the gas-phase reaction Al(N(CH3)2)I2 → AlI2 + N(CH3)2 was studied in a collision-limit estimate on CCSD(T)//PBE0-D3(BJ) with Lindemann falloff (remark: not checked against measurements), where its log10 of an upper bound on the rate constant in s⁻¹ (300 °C, in 100 Pa of N2) equals -15.0.
Within HSE06, interstitial W in hexagonal BN (remark: a lower state may be missing; spin-orbit coupling matters here, and is left out; less sure for a partly filled d or f shell; a charge may not be stable; the host's gap may be too narrow; this method missed its lab check) is found to have a transition level above valence band (+3/+2) of 0.01 eV and a transition level below conduction band (+3/+2) of 5.50 eV.
A Si self-interstitial in tetragonal SiTa₂ in #140 was studied in r²SCAN (remark: not checked against measurements), where its effective formation energy (stoichiometric crystal at 300 °C) equals 5.33 eV.
the gas-phase dissociative ionization e⁻ + GeMe3(NEt2) → GeMe3 + NEt2⁺ (rearranged) + 2 e⁻ was studied in PBE0-D3(BJ)//ωB97X-D3(BJ) (remark: not checked against measurements), where its thermochemical threshold energy at 0 K equals 8.19 eV.
Within r²SCAN, a substitutional Ru impurity at the Ge site in zincblende Ge₀.₅Si₀.₅ is found to have a Bader charge of the Ru atom (defect charge 0) of -1.20 e and a Bader charge of the Ru atom (defect charge -1) of -1.33 e.
the first intermediate in the aqueous cleavage of the Si-N bond of Si(NH2)2(OH)-NHSiH3 (a cluster model of silicon nitride) by acid hydrolysis with H3O⁺ (3 further explicit waters, etchant at 1 mol/L, associative path; at this point: adduct) was studied in ωB97M-V/SMD//B3LYP-D4, where its Si-N Wiberg bond order (bond to the leaving group) equals 0.77, its intrinsic atomic orbital charge on the central Si equals 1.77 e and its intrinsic atomic orbital charge on the leaving N equals -1.19 e.
Within PBEsol, Rh_3 cluster on the clean TaC(100) surface (without surface reaction) (remark: the same calculation in r2SCAN+rVV10 missed its lab check) is found to have an energy of the heaped or upright form less the flat-lying form of 2.10 eV.
A vanadium self-interstitial in tetragonal Al₃V in #139 (V-V dumbbell sharing an V lattice site, lowest-energy variant found, D0_22 structure type) was studied in r²SCAN + dilute-defect thermodynamics with r²SCAN vibrations (remark: not checked against measurements; uses lower magnetic states in which it wasn't relaxed), where its log10 of the equilibrium concentration per lattice site at 400 °C (stoichiometric crystal) equals -36.1, its log10 of the equilibrium concentration per lattice site at 400 °C (0.2 at.% excess Al) equals -43.2 and its log10 of the equilibrium concentration per lattice site at 400 °C (0.2 at.% excess V) equals -30.8.